When ordered Hf0.5Zr0.5S2 (P2/m) is calculated with r2SCAN+D3(BJ), the calculated electronic band gap is 1.18 eV.
When ordered AgGa0.5Al0.5Se2 (I-42m) is calculated with PBE0+SOC, the volume is 24.9 A^3/atom.
We ran HSE on CdHg2ZnTe4 (P-4m2) (+2% biaxial strain in the (110) plane, other dimensions held) and found that its calculated electronic band gap is 0.58 eV.
When Mg2GeSiP4 (I-4) is calculated with r²SCAN, the wavenumber of the lowest-lying optical phonon at the Brillouin zone centre (negative if imaginary) is 124.0 cm-1, the mean high-frequency relative permittivity is 8.075 and the directionally averaged long-wavelength refractive index is 2.842.
When Ga2Ca3O6 (I4/mmm) (at 9 GPa) is calculated with DFT-LDA, the calculated electronic band gap is 1.93 eV.
When SnSi7 (P-4m2) (+2.4% biaxial strain in the (001) plane) is calculated with r²SCAN, the (001) out-of-plane strain is -1.843 %.
We ran OFR2 on LuAcTe3 (Cmcm) and found that its calculated electronic band gap is 0.28 eV.
We ran HSE on ordered Sc0.5Al0.5N (R-3m) (-2.4% axial strain along [11-20] at fixed cross-section) and found that its calculated electronic band gap is 1.82 eV.
We ran GGA-PBEsol on LuNaSe2 (R-3m) and found that its wavenumber of the lowest-lying optical phonon at the Brillouin zone centre (negative if imaginary) is 108.8 cm-1.
We ran HSE on FeRuZrSc (F-43m) ((001) biaxial strain, ε_∥ = -2.25%, ε_⊥ = 0) and found that its wavenumber of the lowest-lying optical phonon at the Brillouin zone centre (negative if imaginary) is 212.8 cm-1.
When Ca4S3Se (P4/mmm) (at 1 GPa) is calculated with TM, the volume is 23.2 A^3/atom.
We ran HSE06+D3(BJ) on PN2F5 (P1) (at 3 GPa) and found that its wavenumber of the lowest-lying optical phonon at the Brillouin zone centre (negative if imaginary) is 44.34 cm-1.
We ran r²SCAN on AuAgCs3Cl2Br3 (I4mm) and found that its volume is 37.4 A^3/atom.
When BaAs3 (C2/m) (+1.6% biaxial strain in the (001) plane, other dimensions held) is calculated with HSE12s+SOC (remark: doubtful), the calculated E_g (direct) is 0.221 eV.
We ran r2SCAN+D3(BJ)-ATM on Sn2Ti (I4/mcm) and found that its volume is 22.4 A^3/atom.
We ran HSE12 on NaRbTeBr4Cl2 (C2) (remark: doubtful) and found that its direction-averaged hole mass m_h (harmonic mean) is 4.157 m_0.